{"compound": "Ag6SeF12", "space_group": "R-3", "method": "DFT-r2SCAN", "mean net atomic charge of Ag from Bader analysis [e]": 0.97, "mean net atomic charge of Se from Bader analysis [e]": 2.33, "mean net atomic charge of F from Bader analysis [e]": -0.68}
{"compound": "Ga6Yb", "space_group": "P4/nbm", "method": "DFT-r2SCAN", "mean net atomic charge of Yb from Bader analysis [e]": 1.37, "mean net atomic charge of Ga from Bader analysis [e]": -0.23}
{"compound": "C12H24B2F8Na5NdO21", "space_group": "R32", "method": "r2SCAN+rVV10", "mean net atomic charge of F from Bader analysis [e]": -0.87}
{"compound": "Pd5Cu2Au5", "space_group": "C2/m", "method": "DFT-r2SCAN", "mean net atomic charge of Pd from Bader analysis [e]": 0.01, "mean net atomic charge of Cu from Bader analysis [e]": 0.37, "mean net atomic charge of Au from Bader analysis [e]": -0.16}
{"compound": "CrO12P4", "space_group": "P21", "method": "r2SCAN+U", "mean net atomic charge of Cr from Bader analysis [e]": 2.18, "mean net atomic charge of P from Bader analysis [e]": 3.88, "mean net atomic charge of O from Bader analysis [e]": -1.47}
{"compound": "AlCa2Si3Zn4", "space_group": "P-4m2", "method": "DFT-r2SCAN", "mean net atomic charge of Ca from Bader analysis [e]": 1.39, "mean net atomic charge of Zn from Bader analysis [e]": -0.30, "mean net atomic charge of Al from Bader analysis [e]": 0.97, "mean net atomic charge of Si from Bader analysis [e]": -0.85}
{"compound": "CoOSeSr", "space_group": "P63mc", "method": "DFT-r2SCAN", "mean net atomic charge of Sr from Bader analysis [e]": 1.57, "mean net atomic charge of Co from Bader analysis [e]": 0.89, "mean net atomic charge of O from Bader analysis [e]": -1.37, "mean net atomic charge of Se from Bader analysis [e]": -1.09}
{"compound": "Ag3F3I", "space_group": "C2/m", "method": "DFT-r2SCAN", "mean net atomic charge of Ag from Bader analysis [e]": 0.77, "mean net atomic charge of I from Bader analysis [e]": -0.10, "mean net atomic charge of F from Bader analysis [e]": -0.73}
{"compound": "BiHRb2Zn", "space_group": "P21/m", "method": "r2SCAN+rVV10", "mean net atomic charge of Rb from Bader analysis [e]": 0.74, "mean net atomic charge of Zn from Bader analysis [e]": 0.20, "mean net atomic charge of Bi from Bader analysis [e]": -1.12, "mean net atomic charge of H from Bader analysis [e]": -0.56}
{"compound": "Ba5La", "space_group": "Cm", "method": "DFT-r2SCAN", "mean net atomic charge of Ba from Bader analysis [e]": 0.27, "mean net atomic charge of La from Bader analysis [e]": -1.36}
{"compound": "TcPt3", "space_group": "I4/mmm", "method": "DFT-r2SCAN", "mean net atomic charge of Tc from Bader analysis [e]": 0.85, "mean net atomic charge of Pt from Bader analysis [e]": -0.28}
{"compound": "Ag12In3Sn", "space_group": "P4/mmm", "method": "DFT-r2SCAN", "mean net atomic charge of Ag from Bader analysis [e]": -0.13, "mean net atomic charge of In from Bader analysis [e]": 0.44, "mean net atomic charge of Sn from Bader analysis [e]": 0.25}